BaMg4Ge3 (P4/mmm) by vdW-DF-C09 → E_f -0.49 eV atom⁻¹
Ti2Ru (P-3m1, #164) by SCAN → E_f -0.61 eV atom⁻¹